DFT results

amorphous Si3N4 with surface densities of 4.3 NH2 and 4.3 NH per nm², RuO4 adsorbed on a full inhibitor layer of benzenethiol (bound by PhSH + NH2* → C6H5S* + NH3; 3.4 per nm²), less one molecule per cell,, 1.16 nm² surface unit cell by r2SCAN+rVV10 (remark: not checked against measurements; one patch of a glass that a learned potential made; the slab has a lower form) -> molecular adsorption energy (negative if bound) -0.58 eV
gaseous In(PH3), name: (phosphine)indium by ωB97M-V without VV10//ωB97X-D3(BJ) (remark: not checked against measurements) -> mean static electronic polarizability ⟨α⟩ 16.2 Å³
threefold-coordinated Ga atom with one dangling bond and three N neighbours, near the interface between Al2SiO5 and GaN(0001), Al2SiO5/GaN interface 1, gallium-polar (0001) orientation of the GaN, 0.8 Å into the GaN by DFT-HSE06 (remark: one site in one model; this method missed its lab check) -> a_iso (69Ga, atom with the most spin, q = 0) 3232.3 MHz
Zn substituting for one Si atom in the outermost atomic layer of Si-terminated NiSi2(111) by rev-vdW-DF2 -> height of Zn relative to the top atomic plane of the clean surface 0.07 Å, distance of Zn from the ideal lattice position 0.07 Å, minimum Zn–Ni interatomic distance 2.43 Å, minimum Zn–Si interatomic distance 2.66 Å, Bader net atomic charge Q(Zn) 0.28 e, largest shift in a host atom's position 0.07 Å